Calculated properties

CCSD(T) with measured sublimation enthalpies gives the reaction Pt(CH3)3Cp(g) + 73/8 O2(g) → Pt(s) + 8 CO2(g) + 19/4 H2(g) + 9/4 H2O(g) a reaction enthalpy at 298 K of -40.38 eV.
ωB97M-V with measured sublimation enthalpies and rev-vdW-DF2's formation energy of the solid gives the reaction 2 NiCp2(g) + 3 Al(CH3)3(g) + 13/2 H2(g) → Ni2Al3(s) + 4 CpH(g) + 9 CH4(g) (remark: this method missed its lab check) a reaction enthalpy at 298 K of -9.61 eV.
ωB97M(2) with measured sublimation enthalpies and rev-vdW-DF2's formation energy of the solid gives the reaction Ni(CH2CHCH2)Cp(g) + 3 Al(CH3)3(g) → NiAl(s) + Al(CH3)2Cp(g) + Al(CH2CHCH2)(CH3)2(g) + 5 CH3(g) (remark: the same calculation in ωB97M-V missed its lab check) a reaction enthalpy at 298 K of 8.05 eV.
ωB97M-V with measured sublimation enthalpies gives the reaction W(CH3)6(g) + 3 CH3CH2OH(g) → W(s) + 3 CH3CHO(g) + 6 CH4(g) (remark: this method missed its lab check) a reaction enthalpy at 298 K of -5.35 eV.
ωB97M-V with measured sublimation enthalpies predicts that the reaction RhCp(CO)2(g) + 29/2 O3(g) → Rh(s) + 7 CO2(g) + 29/2 O2(g) + 5/2 H2O(g) (remark: this method missed its lab check) has a reaction enthalpy at 298 K of -60.40 eV.
ωB97M(2) with measured sublimation enthalpies and rev-vdW-DF2's formation energy of the solid gives the reaction 13 Al(CH3)3(g) + 5/2 [NiCl2]2(g) → Ni5Al3(s) + 10 Al(CH3)2Cl(g) + 19 CH3(g) (remark: the same calculation in ωB97M-V missed its lab check) a reaction enthalpy at 298 K of 14.86 eV.
CCSD(T) with measured sublimation enthalpies and rev-vdW-DF2's formation energy of the solid predicts that the reaction 5 Ti(CH3)Cl3(g) + 21/2 SiH3CH3(g) → Ti5Si3(s) + 15/2 SiH2Cl2(g) + 1/2 H2(g) + 31/2 CH4(g) has a reaction enthalpy at 298 K of -7.94 eV.
ωB97M-V with measured sublimation enthalpies and rev-vdW-DF2's formation energy of the solid gives the gas–solid reaction 5 Mo(C<sub>6</sub>H<sub>6</sub>)<sub>2</sub>(g) + Si<sub>3</sub>H<sub>8</sub>(g) → Mo<sub>5</sub>Si<sub>3</sub>(s) + 10 C<sub>6</sub>H<sub>6</sub>(g) + 4 H<sub>2</sub>(g) (remark: this method missed its lab check) a reaction enthalpy at 298 K of -14.65 eV.